Simulation summary

Calculations on an O atom (bonded to 1 In, 2 Ga and 1 Zn at 1.84 to 2.25 Å) in InGaZnO4 in the amorphous state (defect-free, quenched sample 1) with HSE06 on r²SCAN geometries (remark: such values missed their lab check; a learned potential made the glass) yield a ¹⁷O C_Q of -3.56 MHz.
With LAK on r²SCAN geometries, we obtain for an O atom (bonded to 4 In; 3.06 Å from the defect) at an O vacancy holding one H (charge +1; as H on metal; the missing O was bonded to 4 In; nearest metals In at 2.1 Å, In at 2.2 Å, In at 2.6 Å, In at 3.0 Å and In at 3.5 Å) in amorphous In-Zn-O with In:Zn = 2:1 (remark: such values missed their lab check; a learned potential made the glass) a ¹⁷O C_Q of -2.05 MHz.
Calculations on an O atom (bonded to 3 Ga; to 1 In and 3 Ga without the defect; 3.04 Å from the defect) at interstitial H (charge +1; as a hydroxyl; nearest metals Ga at 2.4 Å, Ga at 2.6 Å, In at 2.6 Å, Ga at 2.8 Å and Ga at 2.9 Å) in amorphous In-Ga-Zn oxide (In:Ga:Zn = 1:4:1) with HSE06 on r²SCAN geometries (remark: such values missed their lab check; a learned potential made the glass; includes a lasting rearrangement of the glass) yield a ¹⁷O C_Q of 6.28 MHz.
With r²SCAN, we obtain for an O atom (bonded to 2 Ga and 1 Zn; 3.89 Å from the defect) at an O vacancy (charge 0; the missing O was bonded to 3 Ga; nearest metals Ga at 1.4 Å, Ga at 1.7 Å, Ga at 2.1 Å, Ga at 3.5 Å and Ga at 3.5 Å) in amorphous In-Ga-Zn oxide (In:Ga:Zn = 1:3:2) (remark: such values missed their lab check; a learned potential made the glass; the sign means little, as η is near 1) a ¹⁷O C_Q of -4.87 MHz and a quadrupolar asymmetry parameter η_Q of 0.95.
Calculations on an O atom (bonded to 1 Ga and 2 Zn; 1.73 Å from the defect) at interstitial H (charge +1; as a hydroxyl; nearest metals Ga at 2.4 Å, Zn at 2.4 Å, Zn at 2.4 Å, Zn at 2.7 Å and Zn at 2.9 Å) in amorphous Ga-Zn-O with Ga:Zn = 1:2 with LAK on r²SCAN geometries (remark: such values missed their lab check; a learned potential made the glass; includes a lasting rearrangement of the glass) yield a ¹⁷O C_Q of 3.43 MHz.
With r²SCAN, we obtain for an O atom (bonded to 2 In and 2 Zn; 2.83 Å from the defect) at interstitial H (charge -1; as H on metal; nearest metals Zn at 1.7 Å, Ga at 1.7 Å, Zn at 2.3 Å, Zn at 2.7 Å and Ga at 3.1 Å) in amorphous oxide with a metal composition of In:Ga:Zn = 4:1:1 (remark: such values missed their lab check; a learned potential made the glass; usually not the lowest form at this charge) a ¹⁷O C_Q of -2.02 MHz and a quadrupolar asymmetry parameter η_Q of 0.61.
With HSE06 on r²SCAN geometries, we obtain for an O atom (bonded to 2 In and 1 Ga; 3.29 Å from the defect) at interstitial H (charge -1; as a hydroxyl; nearest metals Zn at 2.4 Å, Zn at 2.4 Å, Ga at 2.5 Å, Zn at 2.6 Å and Ga at 2.8 Å) in amorphous oxide with a metal composition of In:Ga:Zn = 4:2:3 (remark: such values missed their lab check; a learned potential made the glass; it may ionize in a larger cell; metals trap two of the electrons, and in HSE06 such forms are almost never as stable as charge +1) a ¹⁷O C_Q of 4.17 MHz.
With LAK on r²SCAN geometries, we obtain for an O atom (bonded to 3 In and 1 Ga at 1.83 to 2.38 Å) in amorphous In-Ga oxide (In:Ga = 3:1) (defect-free, quenched sample 2) (remark: such values missed their lab check; a learned potential made the glass) a ¹⁷O C_Q of -2.40 MHz.
Calculations on an O atom (bonded to 3 In; 3.24 Å from the defect) at an O vacancy (charge 0; the missing O was bonded to 4 In; nearest metals In at 1.8 Å, In at 2.2 Å, In at 2.9 Å, In at 3.0 Å and In at 3.1 Å) in In2O3 in the amorphous state with HSE06 on r²SCAN geometries (remark: such values missed their lab check; a learned potential made the glass; it may ionize in a larger cell; includes a lasting rearrangement of the glass) yield a ¹⁷O C_Q of 5.28 MHz.
Calculations on an O atom (bonded to 2 In and 1 Ga at 1.82 to 2.17 Å) in amorphous In-Ga-Zn oxide (In:Ga:Zn = 2:1:1) (defect-free, quenched sample 7) with LAK on r²SCAN geometries (remark: such values missed their lab check; a learned potential made the glass) yield a ¹⁷O C_Q of 4.55 MHz.